Calculated properties

At the scalar-relativistic MP2 level, a pair of neutral C and Ga atoms in vacuum (head-on impact, CM-frame energies, lowest electronic state obtained) (remark: not checked against measurements) shows a closest-approach distance at 1 eV of 1.458 angstrom, a closest-approach distance at 3 eV of 1.374 angstrom, a closest-approach distance at 10 eV of 1.197 angstrom, a closest-approach distance at 30 eV of 0.992 angstrom, a closest-approach distance at 100 eV of 0.738 angstrom and a closest-approach distance at 300 eV of 0.541 angstrom.
According to r2SCAN+rVV10, the reaction Ru(tmm)(CO)3 → C7H5O3Ru* + H* (by C-H scission; Ru(tmm)(CO)3 = tricarbonyl(trimethylenemethane)ruthenium) at a full inhibitor layer of methanethiol (bound by MeSH → CH3S* + ½ H2; 6.3 per nm²), less one molecule per cell, on bare Ru(0001) (1.57 nm² cell) (remark: not checked against measurements; an unconfirmed saddle; the inhibitors move aside, over an unknown barrier) has a TS energy relative to separated reactants of 0.11 eV, an E<sub>TS</sub> − E<sub>IS</sub>, with the adsorbed state as initial state (IS) of 0.73 eV and a change in transition-state energy due to the inhibitor (inhibited − uninhibited, most favorable site on each) of 3.74 eV.
According to RPBE//rev-vdW-DF2, CH3NCH adsorbed on W(110) (remark: the same calculation in rev-vdW-DF2 missed its lab check) has an E<sub>form</sub> (ref. CH<sub>4</sub>(g), NH<sub>3</sub>(g), H<sub>2</sub>(g)) of 1.49 eV.
At the r2SCAN ΔSCF on r2SCAN+rVV10 geometries level, a surface O atom (bonded to H and 2 Al, and to In of the adsorbate; donating 2 H bonds to O; level with the adsorbate-free surface's top heavy atom; one of 2 alike) beside intact adsorbed InCl3 on hydroxylated α-Al2O3(0001), with 15.3 bridging OH per nm² (coverage 0.73 per nm²) (remark: its lab check passed, but had no case like this) shows an E<sub>B</sub>(O 1s) (adsorbate-free surface E<sub>vac</sub> = 0, calibrated to one experimental line) of 535.97 eV, a XPS chemical shift of O 1s from the substrate component of 1.73 eV, an initial-state contribution to the O 1s core-level shift relative to the substrate peak of 1.31 eV and a final-state term of ΔE<sub>B</sub>(O 1s) relative to the substrate peak of 0.42 eV.
According to transition-state theory on rev-vdW-DF2 on r2SCAN+rVV10 geometries, one Xe atom in H-free amorphous silicon oxycarbide with 9 at.% C (Si<sub>42</sub>C<sub>10</sub>O<sub>64</sub> model) (remark: not checked against measurements; the glass is a bond-switching model; may hold only below about 10^3 Pa; uncertain by an order of magnitude or more; a real film may be far more permeable; in some cells the top is approximate, as no saddle converged) has a decadic logarithm of the gas permeability coefficient in mol/(m s Pa), low-concentration limit, 25 °C, median of 5 model cells of -51.0.
According to DFT (r2SCAN), an O atom (bonded to 2 Ga and 1 Zn; 2.72 Å from the defect) at an O vacancy holding one H (charge +1; as H on metal; the missing O was bonded to 2 Ga and 1 Zn; nearest metals Ga at 1.7 Å, Ga at 1.8 Å, Zn at 3.4 Å, Ga at 3.9 Å and In at 3.9 Å) in low-density amorphous structure of InGaZnO<sub>4</sub> at 5.24 grams per cubic centimetre (remark: such values missed their lab check; a learned potential made the glass) has a nuclear quadrupole coupling constant C_Q of ¹⁷O of 4.57 MHz and an EFG asymmetry parameter η of 0.83.
At the HSE06 on r2SCAN+rVV10 geometries level, a vacuum-separated HfO<sub>2</sub> (001) slab containing 6 cation planes and constructed from the non-centrosymmetric orthorhombic structure (space group Pca2_1) (c as the polar axis, each termination takes up 2 HCl per cell of area 26 Å², terminations named for their as-cleaved polarity) (remark: not checked against measurements; the film left that phase as it relaxed, and what it became depends on the search; sensitive to the arrangement of H) shows a vacuum level step across the film (positive-polarization side minus negative-polarization side) of -0.01 eV.
At the r2SCAN+rVV10 level, a vacuum-separated ZrO<sub>2</sub> (011) slab containing 4 cation planes and constructed from the non-centrosymmetric orthorhombic structure (space group Pca2_1) (3 adsorbed H<sub>2</sub>O per face in a 38 Å² cell, negative face given 1 H⁺ taken from the positive face, polar direction c) (remark: not checked against measurements; some molecules are loosely bound and turn easily; sensitive to the arrangement of H; the k-mesh can miss a band edge) shows a depth of the bulk conduction band minimum below the vacuum level of the positive polar face of 2.41 eV and an E<sub>ea</sub> relative to the bulk conduction-band edge (negatively polarised face) of 2.38 eV.
At the optB88-vdW//rev-vdW-DF2 level, dissociation of adsorbed TiBr<sub>3</sub> into TiBr<sub>2</sub>* and Br* on Si-terminated C54 TiSi<sub>2</sub>(111) (remark: the same calculation in rev-vdW-DF2 missed its lab check) shows an E<sub>a</sub> from the adsorbed reactant of 0.08 eV.
According to ωB97M-V//r2SCAN+rVV10, Mo(C<sub>6</sub>H<sub>6</sub>)<sub>2</sub>(ads) on a-SiO<sub>2</sub>, OH site density 4.1 /nm² (0.69 intact molecules per nm²) (remark: the same calculation in r2SCAN+rVV10 missed its lab check; one small patch, and a learned potential made the glass; the surface is metastable, as it has a lower form) has a ΔE<sub>ads</sub> (negative means binding) of -1.15 eV.
According to DD-RSH-CAM, Co on Zn's site in wurtzite ZnO (P63mc) (remark: this method missed its lab check on levels) has an E<sub>ZPL</sub> (hole capture, initial charge 0) of 2.05 eV, a reorganisation energy λ for hole capture by a centre of charge 0 of 1.10 eV, a mean phonon energy ħω for hole capture at q = 0 of 69 meV, a lower-bound estimate of the Huang–Rhys parameter S for hole trapping in charge state 0 of 15.9, a classical barrier for nonradiative hole capture in charge state 0 of 0.20 eV and a free-to-bound emission peak (radiative hole capture, initial q = 0) of 0.95 eV.
According to DFT (PBEsol), P21/c-phase HfO<sub>2</sub> with 6.25% of cation sites Y, 6.25% of cation sites Gd and 3.12% of O sites vacant to compensate charge (cell and ions relaxed to zero stress, single Hf<sub>28</sub>Y<sub>2</sub>Gd<sub>2</sub>O<sub>62</sub> SQS cell) (remark: not checked against measurements) has a shortest edge length of the pseudo-cubic unit cell of 5.148 angstrom, a middle pseudocubic lattice parameter of 5.199 angstrom and a pseudocubic long-axis length of 5.304 angstrom.
At the B3LYP-D4/C-PCM level, Si(OH)<sub>3</sub>-NHCH<sub>3</sub> (SiCN cluster model) + HF + H<sub>3</sub>O⁺ at TS1 of aqueous Si-N bond cleavage (3 further explicit waters, etchant at 1 mol/L, its parts already together, associative path; at this point: Si-F forms and H transfer) shows a d(Si–N) for the bond to the leaving group of 1.868 angstrom, a magnitude of the imaginary frequency ν‡ of 178 cm^-1, an interatomic distance r(Si-F) for the developing bond of 2.389 angstrom and an attack angle relative to the bond to the leaving group of 173 deg.
At the ωB97X-D3(BJ) level, gaseous RuO(OH)⁻ (singlet, anion of: hydroxooxoruthenium) (remark: a ground state's spin is unsure) shows a min. Ru-O distance (centre to ligand) of 1.664 angstrom, a longest Ru–O distance from the central atom to a ligand of 1.891 angstrom and an angle O-Ru-O of 156 deg.
At the HISS level, the Si-O• defect near the SiO<sub>2</sub>/Si(111) interface in interface model 2 (0.7 Å into the amorphous SiO<sub>2</sub> from interface 2, E<sub>F</sub> at the VBM of Si, vs. H<sub>2</sub> molecules) (remark: one site in one model; not checked against measurements) shows a defect formation energy at charge 0, measured from the H-passivated configuration of the site of 2.64 eV and a defect formation energy at charge -1, measured from the H-passivated configuration of the site of 2.97 eV.
At the r2SCAN-D4//PBE0-D3(BJ) level, the gas-phase reaction ZrCl3(OtBu) → ZrCl3(OH) + Me2C=CH2 (remark: not checked against measurements) shows a single-step barrier height in enthalpy at 298 K of 178.5 kJ mol⁻¹.
At the r2SCAN-D4//PBE0-D3(BJ) level, the gas-phase reaction Ti(vinyl)(OMe)3 → Ti(OMe)3 + vinyl (remark: not checked against measurements) shows a bond dissociation energy at 298 K (as an enthalpy) of 272.0 kJ mol⁻¹.
According to rev-vdW-DF2, the C<sub>2</sub>H<sub>6</sub>/TiSi(210) adsorption system (Si-terminated surface, crystal axes chosen so that b < c < a) has a change in zero-point energy upon adsorption of 0.02 eV, a total net Bader charge summed over the adsorbate atoms of -0.05 e, an adsorption-induced work function change at a coverage of one adsorbate per 0.97 nm² of -0.41 eV and a highest-frequency harmonic mode of the adsorbate of 3014 cm^-1.
At the scalar-relativistic r2SCAN level, a pair of neutral Ge and Pb atoms in vacuum (lowest-lying electronic state obtained) shows an energy of the second-lowest electron configuration found relative to the lowest at r = 2 Å of 0.13 eV, an energy of the second-lowest electron configuration found relative to the lowest at r = 2.2 Å of 0.50 eV and an energy of the second-lowest electron configuration found relative to the lowest at r = 2.4 Å of 0.07 eV.
At the rev-vdW-DF2 level, Zr(cyclo[CCHCHCHCH])(CH3)2Cp adsorbed on Si-terminated ZrSi2(021) (axes c < a < b) (remark: this method missed its lab check) shows a formation energy relative to Zr(s), CH<sub>4</sub>(g) and H<sub>2</sub>(g) of 9.47 eV.
At the RPBE on r2SCAN+rVV10 geometries level, one Sb atom on free-standing monolayer 1H-MoSe2 with one Mo vacancy (remark: not checked against measurements; the top is a crossing of two electronic states; assumes that the spin changes freely; leaving the opening costs more) shows a through-sheet diffusion barrier from the deepest site of 2.28 eV.
At the BEEF-vdW on rescaled rev-vdW-DF2 geometries level, B diffusion toward the bulk at the Ta(110) surface (1.6 B atoms/nm², from the lowest-energy site within 2.15 Å below the surface to the lowest-energy site at a depth of 2.15–4.3 Å) (remark: not checked against measurements) shows an energy barrier for the entire pathway, neglecting zero-point vibrational energy of 1.55 eV.
According to rev-vdW-DF2 on r2SCAN+rVV10 geometries, Cr adatom on free-standing h-BN monolayer with one 90°-rotated bond (Stone-Wales defect) (remark: the same calculation in r2SCAN+rVV10 missed its lab check; the atom heals the defect; the highest hop lies on one face, not in the crossing) has an E<sub>TS</sub> − E<sub>free</sub> atom for penetration through the sheet of -0.03 eV and an energy at the through-sheet saddle point with respect to an adatom on the defect-free sheet of 0.21 eV.
According to DD-PBE0 on HSE06 geometries, interstitial N in HfZrO4 (Pc) (polar orthorhombic phase, Hf and Zr in alternate (001) planes, charge +2, spin 1/2, about C1 symmetry, nucleus: Hf with 7 O at 2.07 to 2.30 Å, 3.09 Å from the atom with the most spin) (remark: the isotropic part lacks core polarization) has an isotropic hyperfine coupling constant of ¹⁷⁷Hf of 24.6 MHz and a ¹⁷⁷Hf anisotropic hyperfine parameter b (A∥ = a + 2b) of 3.32 MHz.